When a (001) slab of V<sub>5</sub>AlC<sub>2</sub> (space group Immm, no. 71) is calculated with r²SCAN, the work function is 4.5 eV. When ReGa<sub>26</sub>As<sub>27</sub> (space group F-43m, no. 216) is calculated with r²SCAN, the net magnetic moment is 0.0 μB/atom.